DFT results

r2SCAN gives LiZnGaF6 (No. 102) a mean Bader basin volume (Li) of 3.0 Å³, a mean Bader basin volume (Zn) of 8.5 Å³, a mean Bader basin volume (Ga) of 6.5 Å³ and a mean Bader basin volume (F) of 13.1 Å³.

r2SCAN+rVV10 gives Cs2AgTaS4 (No. 70) a mean Bader basin volume (Cs) of 38.7 Å³, a mean Bader basin volume (Ag) of 22.1 Å³, a mean Bader basin volume (Ta) of 14.1 Å³ and a mean Bader basin volume (S) of 34.9 Å³.